Simulation summary

BaSnO2 in Cmc21 by LDA -> harmonic average of the effective mass of holes over crystal directions 0.665 m0
CoFe in R-3m by LDA -> magnetic moment per atom 1.83 μB/atom [experiment: CoFe (CsCl type (B2), Pm-3m): saturation moment per atom = 2.35 μB (atomically ordered)]